Within r2SCAN, InPtNi2 (space group P4/mmm, tetragonal) is found to have a states at Fermi level with spin-orbit coupling of 0.59 per eV per atom.

CuCaSrO2Cl2 (space group I4mm, tetragonal) was studied in r2SCAN, where its energy above hull equals 14 meV/atom, its cohesive energy equals 4.65 eV/atom and its density equals 4.12 g/cm³.

Hf2TeS6 (space group C2/m, monoclinic) was studied in r2SCAN+rVV10, where its electrons per atom (filled shells, Hf 5d) equals 2.6, its electrons per atom (filled shells, Te 5s) equals 2.0, its band centre from the valence band top (filled shells, Te 5s) equals -11.11 eV, its electrons per atom (filled shells, Te 5p) equals 2.9, its electrons per atom (filled shells, S 3p) equals 4.6 and its band centre from the valence band top (filled shells, S 3p) equals -2.55 eV.

Within r2SCAN, Os2Mg4LiH13 (space group P63/mmc, hexagonal) is found to have a distance to the next valence band of 0.00 eV.

Within r2SCAN, Sn2CoSc6 (space group P-62m, hexagonal) is found to have a unscreened plasma energy of free electrons of 2.85 eV, a least unscreened plasma energy over polarisations of 1.63 eV, a lowest plasmon of 14.24 eV, a sunlight absorbed by an opaque piece of 49 %, a daylight through a 10 nm film of 31 % and a width of hyperbolic range of 0.00 eV.

PdSr3As4 (space group Immm, orthorhombic) was studied in r2SCAN+rVV10, where its bulk modulus equals 55 GPa.

Fe2CuCsCl8 (space group C2/m, monoclinic) was studied in r2SCAN+U+rVV10 shifted to the HSE06 gap, where its refractive index at long wavelengths equals 2.01, its electronic permittivity equals 4.05, its birefringence at long wavelengths equals 0.399, its birefringence at 589 nm equals 0.667, its onset of direct absorption at 1 per μm equals 1.65 eV and its theoretical onset above band gap equals 0.00 eV.

Within r2SCAN, Cu2LaNaF8 (space group I422, tetragonal) is found to have an energy above hull of 14 meV/atom, a cohesive energy of 4.56 eV/atom and a density of 4.59 g/cm³.

Within r2SCAN, Zn6Au6Mg (space group P6/mmm, hexagonal) is found to have a states at the Fermi level per eV per atom of its element (Au 5d) of 0.055 and a states at the Fermi level per eV per atom of its element (Zn 3d) of 0.007.

Al2Pd5Ca3 (space group P4/mbm, tetragonal) was studied in r2SCAN, where its states at the Fermi level equals 0.48 per eV per atom.

AuNi2Mn (space group P4/mmm, tetragonal) was studied in r2SCAN, where its wavelength (dip in reflectance) equals 460 nm and its reflectance (dip in reflectance) equals 57 %.

Within r2SCAN+rVV10, C36H24N6O8S4Zn2 (space group P-1, triclinic) is found to have an energy above hull of 241 meV/atom, a cohesive energy of 5.21 eV/atom and a density of 1.72 g/cm³.

Within r2SCAN, SnAu6CuSr2 (space group C2/m, monoclinic) is found to have a permittivity at 633 nm (ε1) of -8.7 and a permittivity at 633 nm (ε2) of 14.

Mg4RbSb2As (space group P4/mmm, tetragonal) was studied in r2SCAN+rVV10, where its mean electron mass equals 0.31 m_e.

Within r2SCAN, Sn2Sr (space group R-3m, rhombohedral) is found to have a mean Bader basin volume (Sr) of 22.3 Å³ and a mean Bader basin volume (Sn) of 40.8 Å³.

CsH2BrF8 (space group C2/m) was studied in r2SCAN, where its mean Bader basin volume (Cs) equals 37.0 Å³, its mean Bader basin volume (H) equals 1.1 Å³, its mean Bader basin volume (Br) equals 9.1 Å³ and its mean Bader basin volume (F) equals 16.6 Å³.

Within r2SCAN, Al18W2Mg3 (space group Fd-3m, cubic) is found to have a mean Bader charge (Mg) of 1.49 e, a mean Bader charge (W) of -5.70 e and a mean Bader charge (Al) of 0.39 e.

PaSc3Na4Te8 (space group R-3m, rhombohedral) was studied in r2SCAN+rVV10, where its sizes of spin moments (with spin-orbit coupling, Pa) equals 1.09 μB and its net spin moment (with spin-orbit coupling) equals 0.08 μB per formula unit.

Within HSE06, Cu2La2CaO6 (space group I4/mmm, tetragonal) is found to have a sizes of the largest moments within atomic spheres (Cu) of 0.67 μB.

Within r2SCAN, Al2Co7Y3 (space group R-3m, rhombohedral) is found to have a log moment slope with log volume of 1.30 and a hydrostatic bulk modulus of 116 GPa.

Bi4Pd3Sr2 (space group I4/mmm, tetragonal) was studied in r2SCAN+rVV10, where its interband ε2 (3 eV) equals 9.9 and its interband ε2 (5 eV) equals 6.9.

Within r2SCAN, AuPd2Sr2 (space group Immm, orthorhombic) is found to have an interband ε2 (0.5 eV) of 18, an interband ε2 (0.75 eV) of 20, an interband ε2 (1 eV) of 25, an interband ε2 (1.25 eV) of 21, an interband ε2 (1.5 eV) of 13 and an interband ε2 (2 eV) of 11.

LaHfIn6 (space group P4/mmm) was studied in r2SCAN, where its states at the Fermi level per eV per atom of its element (La 5d) equals 0.39, its states at the Fermi level per eV per atom of its element (La 4f) equals 0.14, its states at the Fermi level per eV per atom of its element (Hf 5d) equals 0.72, its states at the Fermi level per eV per atom of its element (In 5s) equals 0.083 and its states at the Fermi level per eV per atom of its element (In 5p) equals 0.21.

Within r2SCAN, Ga3Zn4Mg2 (space group P-1, triclinic) is found to have an energy of formation of -0.05 eV/atom.

Within r2SCAN+U, VSrO3 (space group Cmcm, orthorhombic) is found to have a mean Bader charge (Sr) of 1.65 e, a mean Bader charge (V) of 2.11 e and a mean Bader charge (O) of -1.25 e.

GaFe8Nb3 (space group R3m, rhombohedral) was studied in r2SCAN, where its mean Bader basin volume (Nb) equals 14.7 Å³, its mean Bader basin volume (Fe) equals 12.6 Å³ and its mean Bader basin volume (Ga) equals 14.8 Å³.

Within r2SCAN, Os3Pa2Si (space group R-3m, rhombohedral) is found to have a states at the Fermi level per eV per atom of its element (Pa 6d) of 0.39, a states at the Fermi level per eV per atom of its element (Pa 5f) of 1.17, a states at the Fermi level per eV per atom of its element (Os 5d) of 0.67 and a states at the Fermi level per eV per atom of its element (Si 3p) of 0.18.

Ga2Pd4ScY (space group P-6m2, hexagonal) was studied in r2SCAN, where its width of hyperbolic range equals 0.00 eV and its mean interband ε2 from 800 to 2500 nm equals 27.

Ir3Rh12Mn (space group P4/mmm, tetragonal) was studied in r2SCAN, where its states at Fermi level with spin-orbit coupling equals 1.08 per eV per atom and its cohesive energy with spin-orbit coupling equals 5.41 eV/atom.

CdMg2Se3 (space group Cc, monoclinic) was studied in r2SCAN+rVV10, where its mean Bader basin volume (Mg) equals 6.8 Å³, its mean Bader basin volume (Cd) equals 22.0 Å³ and its mean Bader basin volume (Se) equals 41.7 Å³.

Within HSE06, AlMnLi4O6 (space group C2, monoclinic) is found to have a theoretical band gap of 0.00 eV.

Within r2SCAN, Au2ScSi (space group Cmcm, orthorhombic) is found to have a unscreened plasma energy of free electrons of 3.90 eV, a least unscreened plasma energy over polarisations of 3.26 eV, a lowest plasmon of 13.65 eV, a sunlight absorbed by an opaque piece of 48 %, a daylight through a 10 nm film of 21 % and a width of hyperbolic range of 0.06 eV.